## Ge1 O4 W1 (P4/mmm), external pressure of 12 GPa
r2SCAN results
V/N: 9 Å3/atom

## La-Co-Ga compound LaCoGa₆ (P4/mmm)
rev-vdW-DF2 results
electronic DOS in a window of about ±0.2 eV centered on the Fermi energy: 0.420 states/eV per atom

## Pd-Co compound Pd₃Co₂ (Cmmm), parallel spins
PBEsol+SOC results
electronic DOS in a window of about ±0.4 eV centered on the Fermi energy: 1.076 states/eV per atom
max. atomic spin moment ms: 1.914 μ_B
maximum magnitude of the site-projected orbital moment: 0.055 μ_B

## Nb-Co-Al compound Nb₂Co₃Al (P4/mmm), (110) biaxial strain, ε = +3%
MACE-MPA-0 (machine-learned potential) results
V/N: 14 Å3/atom

## C₁₈H₁₀F₂N₂O₄ (P2₁/c)
rVV10 results
average first-shell bond length around the F site: 1.371 Å

## Sn2Ge3 (R3m)
GFN1-xTB (tight binding) results
V/N: 28 Å3/atom

## Pd2SiGe2 (R3m)
PBEsol results
ΔHf: 0.2 eV atom⁻¹

## Sc-Fe-Pd compound Sc₄Fe₃Pd (Cmmm)
PBEsol results
remark: doubtful: it relaxed to a cell whose proportions differ from the given one's by over 8%
electronic DOS in a window of about ±0.2 eV centered on the Fermi energy: 1.011 states/eV per atom
spin polarization near the Fermi level: -61.82 %